Formula; Case; Method; Remark; ¹⁷O NMR quadrupolar coupling parameter C_Q [MHz]
amorphous InGaZnO₄ with a low mass density of 5.24 g cm⁻³; O atom (bonded to 2 Ga and 1 Zn at 1.87 to 1.96 Å), no defects, quench #8; HSE06 on r2SCAN geometries; "such values missed their lab check; a learned potential made the glass"; 4.59